DFT results

antiperovskite Mn3AgN, (100) slab, terminated by Mn2N over MnAg / r2SCAN / workfunction 3.67 eV
Mn3FeB4 [Pm], (001) surface, ending in Mn over B, B and Fe / r2SCAN / workfunction 3.52 eV